DFT results

reaction NH3* + F* → NH2* + HF* on Ru(0001) precovered with 5.9 N per nm², slab cell with a surface area of 1.02 nm² by RPBE//rev-vdW-DF2 (remark: not checked against measurements) → reaction energy (each species adsorbed separately) 0.74 eV
dissociation of adsorbed Al(CH3CH(CH2)CH3)3F into adsorbed Al(CH3CH(CH2)CH3)3 and F on Al-terminated Al3Ta(110) by RPBE//rev-vdW-DF2 (remark: this method puts whole depositions too far uphill) → reaction energy (each species adsorbed separately) 0.67 eV
clean TiN(100), reaction WF6 → WF5* + F*, in-plane cell area 1.16 nm² by RPBE//r2SCAN+rVV10 (remark: not checked against measurements; the path was followed in a higher electronic state) → reaction energy (from the separated reactants to the adsorbed products) -2.70 eV
the reaction WO(OH)* → WO2* + H* on Si-terminated tetragonal WSi2(112) by optB88-vdW//rev-vdW-DF2 (remark: this method puts whole depositions too far uphill; the surface itself rearranges) → reaction energy (each species adsorbed separately) -0.65 eV
chlorinated α-Al2O3(0001) (terminal Cl: 5.1 nm⁻², bridging OH: 5.1 nm⁻²), etch step *AlCl + *OH + HF(g) + HF(g) → *AlCl-F + HF(g) + H2O(g) (HF turning OH into H2O, with a second HF as the proton's relay), A_cell = 1.37 nm² by rev-vdW-DF2//r2SCAN+rVV10 (remark: not checked against measurements; the product is barely a minimum) → reaction energy (from the separated reactants to the adsorbed products, before desorption) 0.32 eV
elementary step CF3C(O)2CC(CF3)O* + * → CC(CF3)O* + CF3C(O)O* on Rh(211) by r2SCAN+rVV10//rev-vdW-DF2 (remark: not checked against measurements; the slab's lower magnetic state isn't used) → reaction energy (each species adsorbed separately) -1.77 eV
the reaction SiBr2Cl2* → SiBrCl2* + Br* on Si-terminated TaSi2(10-12) by rev-vdW-DF2 (remark: not checked against measurements) → reaction energy (each species adsorbed separately) -1.32 eV
reaction Mo((CH3)3CN)2(N(CH3)2)* → Mo((CH3)3CN)(N(CH3)2)* + (CH3)3CN* on Mo(111) by RPBE//rev-vdW-DF2 (remark: this method puts whole depositions too far uphill) → reaction energy (each species adsorbed separately) -0.41 eV
a-TiO2 slab with 4.1 surface OH per nm², reaction O-H* + Ru(tmm)(CO)3 → O-Ru(CO)3(tmm·H)* (Ru(tmm)(CO)3 = tricarbonyl(trimethylenemethane)ruthenium) at a full inhibitor layer of butylphosphonic acid (bound by BuPO3H2 + OH* → PC4H10O3* + H2O; 3.4 per nm²), less one molecule per cell,, in-plane cell area 1.46 nm² by HSE06-D3(BJ)//r2SCAN+rVV10 (remark: not checked against measurements; one patch of a glass that a learned potential made; the reference layer relaxed to a lower form) → reaction energy (from the separated reactants to the adsorbed products) 1.33 eV
*NHCHCHN → *NCHCHN + *H on the Al/Ni-terminated NiAl(110) facet by rev-vdW-DF2 (remark: not checked against measurements) → reaction energy (each species adsorbed separately) -0.09 eV
*RhCl(CO)2 → *Rh(CO)2 + *Cl on the Al/Rh-terminated RhAl(110) facet by optB88-vdW//rev-vdW-DF2 (remark: this method puts whole depositions too far uphill) → reaction energy (each species adsorbed separately) -0.73 eV
clean (110) surface of tungsten, reaction SiMe3(OMe) → C4H11OSi* + H* (by C-H scission; SiMe3(OMe) = methoxytrimethylsilane), in-plane cell area 1.13 nm² by rev-vdW-DF2//r2SCAN+rVV10 (remark: not checked against measurements) → reaction energy (from the separated reactants to the adsorbed products, with the surface annealed) -1.88 eV
the reaction CN* → C* + N* on Si-terminated ZrSi2(021) (axes c < a < b) by optB88-vdW//rev-vdW-DF2 (remark: not checked against measurements) → reaction energy (each species adsorbed separately) -0.93 eV
Al(CH3CH(CH2)CH3)2(ad) + Ti(CH3)Cl3(ad) → Al(CH3CH(CH2)CH3)2Cl(ad) + Ti(CH3)Cl2(ad) on γ-TiAl(110) (Al-terminated) by optB88-vdW//rev-vdW-DF2 (remark: this method puts whole depositions too far uphill) → reaction energy (each species adsorbed separately) 0.31 eV
Ta(HI)NI3* → TaNI3* + HI* on the N-terminated ε-TaN(10-11) surface by RPBE//rev-vdW-DF2 (remark: this method puts whole depositions too far uphill) → reaction energy (each species adsorbed separately) -1.52 eV
the reaction Ti(CH3NCH2)(N(CH3)2)* → Ti(N(CH3)2)* + CH3NCH2* on Si-terminated C49-TiSi2(021) (axes a < c < b) by r2SCAN+rVV10//rev-vdW-DF2 (remark: this method puts whole depositions too far uphill) → reaction energy (each species adsorbed separately) 0.08 eV
clean Cu2O(111), ligand transfer O* + SF4 → O-SF3* + F*, which hands F to a top Cu atom (originally bonded to 1 O), 1.24 nm² slab cell by rev-vdW-DF2//r2SCAN+rVV10 (remark: not checked against measurements; its electronic state is in doubt; other bonds change too) → reaction energy (from the separated reactants to the product) -1.90 eV
elementary step Zn(C2H5)2* + * → Zn(C2H5)* + C2H5* on Ir(111) by r2SCAN+rVV10//rev-vdW-DF2 (remark: this method puts whole depositions too far uphill) → reaction energy (each species adsorbed separately) -0.47 eV
hydroxylated α-cristobalite SiO2(101) (4.9 OH/nm², single silanols), etch step (*O)2SnF2 + H2O(g) → (*O)SnF2(OH) + *OH (H2O breaking the Sn-O back bond; once the site has reacted with 1 HF; Sn in place of the reacting Si atom; the site also has a dative bond to *OH), A_cell = 1.63 nm² by rev-vdW-DF2//r2SCAN+rVV10 (remark: not checked against measurements; other bonds change too) → reaction energy (from the separated reactants to the product, at the best site found) -0.48 eV
the reaction CCO* → CO* + C* on Co(0001) by RPBE//rev-vdW-DF2 (remark: not checked against measurements) → reaction energy (each species adsorbed separately) 0.20 eV
(2×2) N-adatom reconstruction of GaN(0001) (otherwise H-covered), reaction NH2* + H* → NH3(g) (recombinative desorption) at an adatom and the nearest rest atom (N-H and Ga-NH2), in-plane supercell area 1.05 nm² by ωB97M-V//r2SCAN+rVV10 (remark: not checked against measurements) → reaction energy (to the separated products) 3.35 eV, reaction energy (to the adsorbed products, before desorption) 1.78 eV, desorption energy of the gaseous product 1.57 eV
surface reaction MoO2(NH2)Br(ads) → MoO2(NH2)(ads) + Br(ads) on the Mo/N-terminated (001) plane of β-Mo2N by RPBE//rev-vdW-DF2 (remark: this method puts whole depositions too far uphill) → reaction energy (each species adsorbed separately) 0.28 eV
unmodified β-Si3N4(0001) surface, etch step HF(g) → F (on 1 Si) + H (on 1 N) (HF splitting its H-F bond, starting over Si and N), 1.50 nm² slab cell by RPBE//r2SCAN+rVV10 (remark: not checked against measurements; the surface is metastable, as it has a lower form) → reaction energy (from the separated reactants to the product) -3.05 eV, energy of the same dissociation (from the separated reactants to its lowest product found, which may be bonded otherwise than in the equation) -3.51 eV
hydroxylated m-ZrO2(-111) with 4.5 bridging OH/nm², reaction O-H* + Hf(NMe2)4 → O-Hf(NMe2)3* + HNMe2 (Hf(NMe2)4 = tetrakis(dimethylamido)hafnium) at a full inhibitor layer of acetic acid (bound by AcOH + OH* → C2H3O2* + H2O; 4.5 per nm²), less one molecule per cell,, in-plane cell area 1.33 nm² by ωB97M-V//r2SCAN+rVV10 (remark: not checked against measurements) → reaction energy (from the separated reactants to the adsorbed products) -1.89 eV, reaction energy (from the separated reactants to the separated products) -2.15 eV
*CH2NC(CH3)NC → *CHNC(CH3)NC + *H on the Co/Si-terminated CoSi(100) facet by RPBE//rev-vdW-DF2 (remark: not checked against measurements) → reaction energy (each species adsorbed separately) 0.54 eV
amorphous Si40C44H60 (SiC:H, [H] = 42 at.%), reaction Si-C + H2 → Si-H + H-C of one molecule with one Si-C bond, minimum encountered when sampling such bonds by PBE0-D3(BJ) on r2SCAN+rVV10 geometries (remark: the same calculation in r2SCAN+rVV10 missed its lab check on reaction energies; the glass is a bond-switching model) → reaction energy (from the free gas and the empty glass, negative if favourable) -0.91 eV
CoSi2(111) surface reaction H2O* → OH* + H* (Si-terminated slab, 16.1 at./nm² of preadsorbed Si), slab cell with a surface area of 1.12 nm² by RPBE//rev-vdW-DF2 (remark: not checked against measurements) → reaction energy (each species adsorbed separately) -1.11 eV
Si(001)-2×1 surface with a single subsurface Ge atom beneath the reactive site, otherwise clean, reaction SiH2* → SiH* + H* (decomposition of an adsorbed fragment; the group's H moves to a surface Si atom that is bonded to its site) bridging neighbouring atoms of two dimers in one row (Si and Si), in-plane supercell area 2.36 nm² by rev-vdW-DF2//r2SCAN+rVV10 (remark: not checked against measurements) → reaction energy (to the product, at the best site found) -0.59 eV
otherwise H-covered 4H-SiC(000-1), reaction C2H4(g) → C2H4* (addition to dangling bonds; one C atom bonds to each site) at two neighbouring top atoms (bare C and bare C), in-plane supercell area 0.98 nm² by RPBE//r2SCAN+rVV10 (remark: not checked against measurements) → reaction energy (from the separated reactants to the product) -2.86 eV
reaction TiBr4* + SiI3* → TiBr3* + SiBrI3* on Si-terminated TiSi(210) (axes b < c < a) by rev-vdW-DF2 (remark: this method puts whole depositions too far uphill; an adsorbate has partly split) → reaction energy (each species adsorbed separately) 0.44 eV
clean surface of amorphous HfO2, etch step *OH + *OH → *O + H2O(g) (H2O forming from OH and a neighbouring OH; once the site has reacted with 2 HF), 1.19 nm² slab cell by ωB97M-V//r2SCAN+rVV10 (remark: not checked against measurements; one patch of a glass that a learned potential made; other bonds change too; the initial surface may have a lower form) → reaction energy (to the separated products, at the best site found) 1.05 eV
otherwise clean Si(001)-2×1, strained by +1.5% in its plane, reaction GeH3* → GeH2* + H* (decomposition of an adsorbed fragment; the group's H moves to a surface Si atom that is three or more bonds from its site, and its Ge atom bonds to a surface Si atom that is two bonds from its site) at the two atoms of one dimer (Si-GeH3 and Si-H), 2.44 nm² cell by r2SCAN+rVV10 (remark: not checked against measurements) → reaction energy -1.01 eV